Simulation summary

Within r2SCAN+rVV10, cubic CsKAgSbCl6 [F-43m] is found to have a hole mass (harmonic mean over directions) of 0.376 m_e. BaPbZr2O6 [Pmm2] was studied in LDA (remark: doubtful), where its hole mass (harmonic mean over directions) equals 1.684 m_e.